cubic Laves phase NbCr2
functional: r2SCAN
remark: doubtful: two programs disagree under PBEsol
imaginary part of the refractive index at 589 nm: 4.532